| compound | symmetry | functional | V/N [A^3/atom] |
|---|---|---|---|
| cesium chromium telluride CsCrTe$_2$ | No. 166 | GGA-PBE | 33.1 |